r²SCAN+rVV10 gives Au(111) [Fm-3m]/SrPd5(10-10) [P6/mmm] a work of interfacial separation of 2.60 J m⁻², a shortest interfacial contact distance of 2.57 Å and a contact potential difference of -0.10 eV.